Formula & Symmetry & System & Theory & Remark & Result \\
\hline
PoTe3Cl4 & Cm & - & rVV10 & - & K0 22 GPa \\
GaAlTe3 & Cc & under biaxial strain of +1% in the (100) plane & PET-OMat-S (machine-learned potential) & without LO-TO splitting & top zone-centre optical mode 321 cm-1 \\
In2Ga2SSe3 & R3m & - & r²SCAN0+SOC & - & theoretical Eg^dir 2.151 eV \\
Al3InN2P2 & P3m1 & - & r2SCAN meta-GGA & without LO-TO splitting & top zone-centre optical mode 707 cm-1 \\